Simulation summary

| compound | symmetry | system | theory | remark | result |
|---|---|---|---|---|---|
| monoclinic hafnium oxide | P21/c | Si(Hf)-H(i) associate, net spin 1 μB at charge 0 and 0 μB at charge -1 | DD-r²SCAN | one charge is never the lowest (negative U); one vibration describes it poorly; such barriers missed their lab check, and real ones can be far lower | classical capture barrier from the configuration-coordinate curves (electron capture at charge 0) 0.34 eV; Marcus capture barrier (electron capture at charge 0) 0.12 eV |
| the reaction Ta(CH3OH)(CH3O)4(NH)* → Ta(CH3O)4(NH)* + CH3OH* on N-terminated ε-TaN(10-11) | - | - | rev-vdW-DF2 | this method puts whole depositions too far uphill | reaction energy (each species adsorbed separately) -1.38 eV |
| anatase TiO2 | I41/amd | Bi on Ti's site, net spin 0 μB at charge +1 and 1 μB at charge 0 | HISS | one charge is never the lowest (negative U) | mass-weighted displacement ΔQ between the charge states (+1/0) 1.48 amu^½ Å; largest displacement of an atom between the charge states (+1/0) 0.13 Å |
| amorphous indium-gallium oxide (2:1 In:Ga) | - | O atom (bonded to 2 In and 1 Ga at 1.85 to 2.09 Å), defect-free, quenched sample 8 | r²SCAN with semicore states | such values missed their lab check; a learned potential made the glass | quadrupole coupling C_Q of ¹⁷O 5.34 MHz |
| first intermediate in the aqueous cleavage of the Si-O bond of Si(C6H5)(OH)2-OSiH3 (a cluster model of a low-k film or a silane's monolayer) by HF2⁻ | - | 3 further explicit waters, etchant at 1 mol/L, associative path; at this point: adduct | B3LYP-D4/C-PCM | - | Si-O distance (bond to the leaving group) 1.764 Å; Si-F distance (new bond) 1.775 Å; angle between the new bond and the bond to the leaving group 175 degrees |
| single W atom adsorbed on monolayer 1T-PtS2 | - | - | DFT-PBEsol | the same calculation in r2SCAN+rVV10 missed its lab check on metal adatoms; the adatom is metastable, as it's lower once it enters or rearranges the surface | adsorption energy from the free atom (negative if bound) -4.760 eV |
| amorphous InGaZnO4 of low density (5.24 g/cm³) | - | O atom (bonded to 1 In, 1 Ga and 1 Zn; 2.90 Å from the defect) at interstitial H (charge +1; as a hydroxyl; nearest metals Ga at 2.4 Å, Ga at 2.6 Å, In at 2.8 Å, In at 3.1 Å and Zn at 3.3 Å) | HSE06 on r²SCAN geometries | such values missed their lab check; a learned potential made the glass; includes a lasting rearrangement of the glass | quadrupole coupling C_Q of ¹⁷O 5.37 MHz |
| NH3* + O* -> NH2* + OH* step on the Al-terminated NiAl(100) slab | - | - | harmonic transition-state theory on RPBE//rev-vdW-DF2 | a lower minimum lies just before the saddle | log10 of the forward rate constant in s⁻¹ (200 °C, per site at unit coverages) 11.9; log10 of the forward rate constant in s⁻¹ (300 °C, per site at unit coverages) 11.9; log10 of the forward rate constant in s⁻¹ (400 °C, per site at unit coverages) 11.8 |
| clean (111) surface of rhodium | - | N atom (bonded to 2 C and Al, and to Rh of the surface; one of 3 alike) of intact adsorbed Al(NMe2)3, coverage 1.01 per nm² | r²SCAN ΔSCF on r²SCAN+rVV10 geometries | its lab check passed, but had no case like this | core-level N 1s binding energy (from the Fermi level, calibrated to one measured line) 398.61 eV |
| wurtzite AlN | P63mc | Li on Al's site, charge 0, spin 1, about Cs symmetry, nucleus: N with 3 Al at 1.89 to 1.91 Å and 1 Li at 2.20 Å, with the most spin, mean of 2 alike | hybrid DFT (HSE06) | - | principal ¹⁴N hyperfine value (smallest in size) -6.68 MHz; principal ¹⁴N hyperfine value (middle in size) -7.06 MHz; principal ¹⁴N hyperfine value (largest in size) 44.5 MHz; core-polarization part of the isotropic ¹⁴N hyperfine coupling -17.0 MHz |
| the gas-phase protolysis AlCl2F + HF → AlClF2 + HCl | - | - | transition-state theory with Eckart tunneling on ωB97M-V//ωB97X-D3(BJ) | this method missed its lab check on rates; in ωB97M-V at 300 °C it's limited by collisions, so only an upper bound; overstated, as the saddle lies below the reactants | log10 of the reaction probability per collision (100 °C, high-pressure limit) 0.0; log10 of the reaction probability per collision (200 °C, high-pressure limit) -0.1; log10 of the reaction probability per collision (300 °C, high-pressure limit) -0.3; log10 of the reaction probability per collision (400 °C, high-pressure limit) -0.6 |
| a free-standing (001) film of 6 cation layers cut from polar orthorhombic (Pca21) ZrO2 | - | polar axis c, with 1 × (Cl⁻ added on the positive face and H⁺ added on the negative face) per 27 Å² cell | r²SCAN on r²SCAN+rVV10 geometries | not checked against measurements; rough, as the bare film leaves this phase | energy change from the bare film (per pair of charges put on the faces, taking up HCl, negative if favorable) -1.015 eV |
| HfO2 on SiO2/Si(001) | - | O atom (bonded to 2 Si at 1.66 to 1.67 Å with an angle of 130°; bonded to the added Si; 0.4 Å into the amorphous HfO2 from the SiO2/HfO2 interface nearest the channel's lower face) at Si on Hf's site (charge 0; 1.9 Å into the amorphous HfO2 from the SiO2/HfO2 interface nearest the channel's lower face) in a stack | HSE06 ΔSCF | atoms' shifts narrowly missed their lab check; one small model of the interface; includes a wider rearrangement of the stack | core-level O 1s binding-energy shift (relative to the same atom without the defect) 1.43 eV |
| transition state of the gas-phase ligand exchange Sc(Me-amd)Cp2 + Si2H6 → ScHCp2 + CH3NC(CH3)N(CH3)SiH2SiH3 | - | singlet path, step 1 of 2; Me-amd: N,N'-dimethylacetamidinate | ωB97X-D3(BJ) | - | Si-N distance (bond that the reaction forms) 2.41 Å; Si-N Mayer bond order (bond that the reaction forms) 0.17 |
| amorphous gallium-zinc oxide (5:1 Ga:Zn) | - | Ga atom (bonded to 4 O; 3.00 Å from the defect) at an O vacancy holding two H (charge 0; as two H on metals; the missing O was bonded to 2 Ga and 1 Zn; nearest metals Ga at 1.7 Å, Ga at 1.9 Å, Zn at 2.0 Å, Ga at 3.0 Å and Ga at 3.2 Å) | DFT (r2SCAN) | such values missed their lab check; a learned potential made the glass | quadrupole coupling C_Q of ⁷¹Ga 14.1 MHz; field-gradient asymmetry η 0.87 |
| surface step Al(CH3)2Cl* + RuF5* → Al(CH3)2ClF* + RuF4* on the Al/Ru-terminated (110) face of RuAl | - | - | rev-vdW-DF2 | this method puts whole depositions too far uphill; an adsorbate has partly split | reaction energy (each species adsorbed separately) -1.24 eV |
| H2O(ads) → OH(ads) + H(ads) on the Ir(100) surface | - | - | rev-vdW-DF2 | this method missed its lab check | activation barrier from the adsorbed reactant 0.70 eV; energy of the transition state relative to the gas-phase reactant 0.14 eV |
| polar Pca2₁ phase of HfO2 with 6.25 cat.% La and 6.25 cat.% V | - | stress-free, one quasi-random Hf28La2V2O64 cell, single domain, axis 1 the long one and 3 along the polarization as counted from fluorite | DFT-PBEsol | not checked against measurements; functionals disagree widely | piezoelectric constant e33 -1.32 C/m² |
| heavily Ti-doped α-Ga2O3 (R-3c), [Ti] = 6.5×10²⁰ cm⁻³ (1.56% of Ga sites) | - | periodic array of neutral dopants, at the undoped r2SCAN lattice, site symmetry 1, no spin-orbit coupling | TASK on r²SCAN geometries | not checked against measurements; another form is close in energy, and other methods may prefer it | dopant scattering potential for electrons (rms matrix element times cell volume, between states 0.59 Å⁻¹ apart and 1.04 eV from the band edge) 41 eV Å³ |
| α-alumina | R-3c | Mo(i) defect, net spin 1 μB at charge -1 and 0 μB at charge -2 | HISS | one charge is never the lowest (negative U); such values missed their lab check | emission width at 0 K (hole capture at charge -2) 0.71 eV |
| free-standing fluorite (Fm-3m) CeO2(111) slab with 5 cation layers | - | in-plane lattice relaxed, with areas as cut, bare | r²SCAN+rVV10 | not checked against measurements; the k-mesh can miss a band edge | ionisation energy (mean of both faces) 6.78 eV; electron affinity (mean of both faces) 4.56 eV; calculated band gap (counting any surface states) 2.21 eV |
| aluminum arsenide | F-43m | substitutional Zn on the Al site at the As-core 30° Shockley partial, Burgers vector 1/6⟨112⟩, line along ⟨110⟩, glide plane (111), core structure: glide set, with its core atoms paired along the line, one defect per 16.1 Å of line | HSE06 on r²SCAN geometries | the same calculation in r2SCAN missed its lab check in Si; includes the potential of a charged line, which depends on the cell | binding energy to the dislocation (positive if they attract, charge -1) 0.41 eV |
| amorphous Al2O3 sandwiched between two Mo(110) electrodes | - | model's 2 Al atoms bonded to three Mo and three O in the amorphous Al2O3 in a stack | PBEsol on r²SCAN geometries | atoms' shifts narrowly missed their lab check; one small model of the interface; the stack has a lower, rebuilt form; the shift's zero is unsure by a few tenths of an eV; the frozen core made Al's shifts 12% off in test molecules | mean initial-state Al 2p binding-energy shift (relative to the mean line 3 to 5.5 Å from the metal in the amorphous Al2O3) -0.07 eV; lowest initial-state Al 2p binding-energy shift (relative to the mean line 3 to 5.5 Å from the metal in the amorphous Al2O3) -0.15 eV; highest initial-state Al 2p binding-energy shift (relative to the mean line 3 to 5.5 Å from the metal in the amorphous Al2O3) 0.02 eV |
| bilayer of a-HfO2 on top of a-In3GaZn2O8 | - | Ga atom (bonded to 4 O at 1.80 to 1.93 Å; 3.7 Å from the defect's centre; 0.9 Å into the amorphous HfO2 from the interface) at N on O's site with added H (charge +6; 1.2 Å into the amorphous In3GaZn2O8 from the interface) in a stack | PBEsol ΔSCF on HSE06 geometries | atoms' shifts narrowly missed their lab check; one small model of the interface; includes a wider rearrangement of the stack; atoms move off their sites; includes this model's interface dipole | core-level Ga 2p binding-energy shift (relative to the mean line inside the amorphous In3GaZn2O8 without the defect) 0.96 eV; initial-state part of the Ga 2p shift (relative to the mean line inside the amorphous In3GaZn2O8 without the defect) 1.04 eV; final-state (screening) part of the Ga 2p shift (relative to the mean line inside the amorphous In3GaZn2O8 without the defect) -0.08 eV |
| Ge(100)-(2×1), with one SH and one H on each dimer, and every SH on the same side of the row | - | Cl atom (in Cl3Hf; bonded to Hf; Cl-Hf 2.38 Å; one of 2 alike) of the adsorbed product of the step S-H* + HfCl4 → S-HfCl3* + HCl, coverage 0.78 per nm² | r²SCAN ΔSCF on r²SCAN+rVV10 geometries | not checked against measurements; the product may have lower forms | core-level Cl 2p3/2 binding-energy shift (relative to Cl bonded to Hf in gaseous HfCl4) -2.55 eV; initial-state part of the Cl 2p3/2 shift (relative to Cl bonded to Hf in gaseous HfCl4) -0.76 eV; final-state (screening) part of the Cl 2p3/2 shift (relative to Cl bonded to Hf in gaseous HfCl4) -1.79 eV |
| HZO | Pc | La(Hf)-H(i) associate, polar orthorhombic phase, Hf and Zr in alternate (001) planes, charge +1, spin 1/2, about C1 symmetry, nucleus: O with 1 O at 2.07 Å, 2 Hf at 2.20 to 2.25 Å and 2 Zr at 2.20 to 2.35 Å, 2.07 Å from the atom with the most spin | PBEsol on HSE06 geometries | a lower, rearranged state exists | isotropic ¹⁷O hyperfine coupling a -47.7 MHz; axial ¹⁷O hyperfine coupling b (A∥ = a + 2b) -56.9 MHz; quadrupole coupling eQVzz/h of ¹⁷O -5.24 MHz; net spin on the atom (in its Voronoi cell) 0.359 electrons |
| (101)-oriented α-cristobalite SiO2 with a single-silanol surface concentration of 4.9 × 10¹⁴ cm⁻² | - | O atom (in C3H11AlNO3; bonded to O and Al; accepting an H bond from O) of the adsorbed product of the step O-AlH2(NMe3)* + O3 → O-AlH(NMe3)(OOOH)* (earlier: AlH3(NMe3) binds at O-H and loses H as H2), coverage 0.61 per nm² | r²SCAN on r²SCAN+rVV10 geometries | the product may have lower forms; less sure, as electrons probably drifted into a level that the hole pulls down | Bader charge of O (with the core hole, counting its charge) -0.41 e; adsorbate's gain of Bader electrons with the core hole (which overstates the charge transfer) 0.12 |
| molybdenum | Im-3m | freestanding 4.91-nm-thick (110)-oriented thin film, 22 atomic layers | RPBE on rescaled r²SCAN geometries | this method missed its lab check on elements' work functions | work function 4.39 eV |
| the aqueous conversion of [Hg(C2H3O2)(OH)(H2O)2] (distorted seesaw, singlet, ligand bound by 1 carboxyl O) to [Hg(C2H3O2)(OH)] (linear, singlet, ligand bound by 1 carboxyl O) | - | balanced by liquid water; ligand, in any protonation state: acetate | LC-ωPBE-D3(BJ)/SMD//B3LYP-D4 with no outer waters | not checked against measurements | standard Gibbs energy change at 25 °C -20.1 kJ/mol |
| wurtzite GaN | P63mc | As on N's site next to Ca on Ga's site, charge 0, spin 1/2, about C3v symmetry | hybrid DFT (HSE06) | - | net spin on all the As atoms 0.61 electrons; net spin on all the Ca atoms 0.09 electrons; net spin on all the Ga atoms 0.04 electrons; net spin on all the N atoms 0.26 electrons |
| clean MgO(100) | - | reaction ZnEt2 → ZnEt* + Et* (dissociative adsorption), 1.41 nm² cell | RPBE//r²SCAN+rVV10 | not checked against measurements | adsorption energy before reaction (negative if bound) 0.32 eV |
| a 6-atom Nb cluster on a free monolayer of MoS2, with one top S in 16 missing | - | lowest form found, unreacted with the surface | rev-vdW-DF2 | the same calculation in r2SCAN+rVV10 missed its lab check; each separated part has a vacancy of its own; rests on an intact structure that is metastable against reacting with the surface | binding energy per atom against isolated adatoms (positive if bound) -0.28 eV; energy to detach one atom as an isolated adatom 0.32 eV; energy to split into adsorbed clusters of 4 and 2 atoms 0.57 eV; energy to split into adsorbed clusters of 3 and 3 atoms 1.53 eV |